crystal & space group & case & method & remark & substitution energy [eV] \\
\hline
CaMnAsBi & I$\bar{4}$m2, #119 & manganese-site iron, under +3% of biaxial strain in the (001) plane (on the ordered crystal's own axes), 1 in 10 & DFT (LDA) & doubtful: it includes the strain energy of another functional's geometry & 0.23 \\
greenockite (cadmium monosulfide) & - & cadmium-site indium, 1 in 18 & PET-OMat-S (machine-learned potential) & - & 0.42 \\
elemental silicon & P$\bar{1}$, #2 & tin on a lattice site (site 2 of 4), 1 in 32 & SCAN & doubtful: it includes the strain energy of another functional's geometry & 0.45 \\
SnZnLu$_{6}$C$_{2}$ & P4/mmm, #123 & carbon-site silicon, 1 in 6 & DFT-PBEsol & doubtful & 2.58 \\
SnIn$_{2}$Ag$_{3}$ & P4/mmm, #123 & indium-site cadmium, 1 in 8 & DFT (r2SCAN) & doubtful & -0.13 \\
ScZnAlO4 & R3m & Mg substituting for Sc, 1 in 4 & DFT (LDA) & doubtful & 4.55 \\
Al$_{3}$GaN$_{3}$P & P3m1, #156 & aluminum-site silicon (next to 1 N), 1 in 12 & DFT-PBE & - & 0.76 \\
Ga$_{2}$In$_{3}$P$_{3}$As$_{2}$ & Cm, #8 & indium-site cadmium (site 2 of 3), 1 in 9 & MACE-MPA-0 (machine-learned potential) & - & 0.41 \\
Sn2SSe & Pmn21 & Cl substituting for S, 1 in 8 & MACE-MPA-0 (machine-learned potential) & doubtful: it includes the strain energy of another functional's geometry & -0.57 \\
WMoTe4 & P-6m2 & I substituting for Te (next to 3 W), under +1% of biaxial strain in the (0001) plane, 1 in 16 & DFT (LDA) & doubtful: it includes the strain energy of another functional's geometry & 0.58 \\
AlInAs$_{2}$ & R3m, #160 & indium-site zinc, under -1.2% of biaxial strain in the (0001) plane ({111} on the underlying cubic axes), 1 in 7 & DFT-PBEsol & doubtful: it includes the strain energy of another functional's geometry & 0.52 \\
calcite-type indium(III) borate & R$\bar{3}$c, #167 & boron-site mercury, 1 in 8 & DFT-PBE & - & 9.45 \\